AK13 gives Ta-site Ni in M-type LuTaO4 (space group C2/c, #15) (on 1 of 4 sublattice sites) a net spin moment of the cell of 1.001 μB and a largest spin moment on one atom of 0.332 μB. BEEF-vdW predicts that Mg-site Au in orthorhombic MgGeN2 (on 1 of 8 sublattice sites) has a net spin moment of the cell of 0.999 μB and a largest spin moment on one atom of 0.331 μB.